First-principles data

formula; system; theory; remark; result
α-cristobalite SiO2(101) surface with 4.9 single silanols/nm²; "etch step (*O)3SiF + H2O(g) → (*O)2SiF(OH) + *OH (H2O breaking the Si-O back bond; biaxially strained by -4%), 1.50 nm² cell"; transition-state theory on HSE06-D3(BJ)//r2SCAN+rVV10; r2SCAN+rVV10 missed its lab check on barriers; "log10 of the reaction rate per free site in s⁻¹ from the gas phase at 1 Torr and 25 °C -18.9; log10 of the reaction rate per free site in s⁻¹ from the gas phase at 1 Torr and 250 °C -10.0; log10 of the reaction rate per free site in s⁻¹ from the gas phase at 1 Torr and 600 °C -5.1; base-10 logarithm of the first-order rate constant in s⁻¹ for reaction of the adsorbed reactant at 25 °C -18.7; base-10 logarithm of the first-order rate constant in s⁻¹ for reaction of the adsorbed reactant at 250 °C -5.6; base-10 logarithm of the first-order rate constant in s⁻¹ for reaction of the adsorbed reactant at 600 °C 1.3"
germanium (100)-(2×1) surface whose dimers each carry one OH and one H, with OH always on the same side of the row; etch step (*Ge)2(*GeH)Ge(OH) + H2O(g) → (*Ge)2Ge(OH)2 + *GeH2 (H2O breaking the Ge-Ge dimer bond), at the Ge that starts bonded to O at 1.80, Ge at 2.44, Ge at 2.45 and Ge at 2.51 Å, whose 2.51 Å bond breaks, 1.28 nm² cell; transition-state theory on HSE06-D3(BJ)//r2SCAN+rVV10; r2SCAN+rVV10 missed its lab check on barriers; "log10 of the reaction rate per free site in s⁻¹ from the gas phase at 1 Torr and 25 °C -10.2; log10 of the reaction rate per free site in s⁻¹ from the gas phase at 1 Torr and 250 °C -5.1; log10 of the reaction rate per free site in s⁻¹ from the gas phase at 1 Torr and 600 °C -2.3; base-10 logarithm of the first-order rate constant in s⁻¹ for reaction of the adsorbed reactant at 25 °C -9.8; base-10 logarithm of the first-order rate constant in s⁻¹ for reaction of the adsorbed reactant at 250 °C -0.7; base-10 logarithm of the first-order rate constant in s⁻¹ for reaction of the adsorbed reactant at 600 °C 4.1"
bare (0001) surface of β-Si3N4; "etch step *Si + *NH2 + HBr(g) → *Si-Br + NH3(g) (HBr turning NH2 into NH3; once the site has reacted with 2 HBr), 1.50 nm² cell"; transition-state theory on r2SCAN+rVV10; "not checked against measurements; the products lie above the transition state; the surface is metastable, as it has a lower form"; "log10 of the reaction rate per free site in s⁻¹ from the gas phase at 1 Torr and 250 °C 4.3; log10 of the reaction rate per free site in s⁻¹ from the gas phase at 1 Torr and 600 °C 3.8; base-10 logarithm of the first-order rate constant in s⁻¹ for reaction of the adsorbed reactant at 25 °C 2.1; base-10 logarithm of the first-order rate constant in s⁻¹ for reaction of the adsorbed reactant at 250 °C 6.8; base-10 logarithm of the first-order rate constant in s⁻¹ for reaction of the adsorbed reactant at 600 °C 9.3"